According to r2SCAN, YPSe in Pnma, orthorhombic has a shortest P–P distance of 2.36 Å and a minimum yttrium–selenium bond distance d_min of 2.90 Å.
At the r2SCAN+rVV10 level, In₅Se₅Br in Pmn2₁, orthorhombic shows a minimum indium–selenium bond distance d_min of 2.66 Å and a minimum indium–bromine bond distance d_min of 2.94 Å.
According to r2SCAN+rVV10, Cd₅PoS₄ in I4̄m2, tetragonal has a minimum cadmium–sulfur bond distance d_min of 2.55 Å and a minimum cadmium–polonium bond distance d_min of 2.85 Å.
According to r2SCAN, CaYb₂O₄ in Pnma, orthorhombic has a minimum ytterbium–oxygen bond distance d_min of 2.14 Å and a minimum calcium–oxygen bond distance d_min of 2.47 Å.